DFT results

HSE06//r2SCAN+rVV10 run on a single Ni adatom on bare β-Si3N4(0001) (remark: the same calculation in r2SCAN+rVV10 missed its lab check on barriers; the program warned about an electronic state; functionals disagree on its spin; the surface is metastable, as it has a lower form) finished: surface migration energy by the hopping mechanism, easiest direction = 1.090 eV
r2SCAN+rVV10 run on single silicon adatom on a bare NiAl(110) surface (remark: this method missed its lab check on barriers) finished: surface migration energy by the hopping mechanism, easiest direction = 0.549 eV, hopping diffusion barrier E_hop along the next-easiest direction after the easiest = 0.678 eV
DFT-PBEsol run on lone Co adatom on the Pb-alloyed Ru(0001) surface, with Pb in 25% of top-layer sites (remark: not checked against measurements; a lower site may have been missed; the adatom is metastable, as it's lower once it enters or rearranges the surface; a lower route may have been missed; the added element's arrangement is assumed) finished: surface migration energy by the hopping mechanism, easiest direction = 1.020 eV
r2SCAN+rVV10 run on zinc adatom on rhenium (0001) (remark: this method missed its lab check on barriers) finished: surface migration energy by the hopping mechanism, easiest direction = 0.143 eV
DFT-PBEsol run on osmium adatom on rhodium (111) (remark: the same calculation in r2SCAN+rVV10 missed its lab check on barriers; functionals disagree on its spin) finished: surface migration energy by the hopping mechanism, easiest direction = 0.383 eV
RPBE run on magnesium adatom on tungsten (110) (remark: the same calculation in r2SCAN+rVV10 missed its lab check on barriers) finished: surface migration energy by the hopping mechanism, easiest direction = 0.223 eV
rev-vdW-DF2 run on isolated Bi adatom on F-covered Si(111) (F bound 1:1 to the top-layer Si atoms) (remark: the same calculation in r2SCAN+rVV10 missed its lab check on barriers; the adatom is metastable, as it's lower once it enters or rearranges the surface; an idealized termination) finished: surface migration energy by the hopping mechanism, easiest direction = 0.013 eV
RPBE run on a single Al adatom on Mo(110) under 1.5% of biaxial tension (remark: not checked against measurements) finished: surface migration energy by the hopping mechanism, easiest direction = 0.444 eV
r2SCAN+rVV10 run on hafnium adatom on copper (110) (remark: this method missed its lab check on barriers; the adatom is metastable, as it's lower once it enters or rearranges the surface; the adatom is partly embedded, or the surface buckles under it) finished: surface migration energy by the hopping mechanism, easiest direction = 0.201 eV, hopping diffusion barrier E_hop along the next-easiest direction after the easiest = 2.238 eV, exchange-mechanism migration barrier of the adatom at the surface = 0.039 eV
r2SCAN+rVV10 run on niobium adatom on palladium (111) (remark: this method missed its lab check on barriers; the slab's magnetism may be an artefact) finished: surface migration energy by the hopping mechanism, easiest direction = 0.086 eV
r2SCAN+rVV10 run on Co adatom on single-layer 1T-ZrS2 (remark: this method missed its lab check on barriers; may depend on the cell and k-mesh; assumes that the spin changes freely along the path) finished: surface migration energy by the hopping mechanism, easiest direction = 0.872 eV
r2SCAN+rVV10 run on one Pt adatom on H/Ge(100)-(2×1) with H–Ge–Ge–H dimers (remark: this method missed its lab check on barriers; a lower site may have been missed; the adatom is metastable, as it's lower once it enters or rearranges the surface; it may sink or react before it hops; a lower route may have been missed; it has partly or wholly broken a bond of the surface) finished: surface migration energy by the hopping mechanism, easiest direction = 0.622 eV